crystal  space group  theory  result
Pd3Y4Si  Pmm2, no. 25  r2SCAN meta-GGA  R(450 nm) 43 %; R(550 nm) 52 %; R(633 nm) 53 %; R(650 nm) 54 %
Rh7Lu4Ge6  Im-3m, no. 229  r2SCAN meta-GGA  electronic density of states at the Fermi level N(EF) 0.44 per eV per atom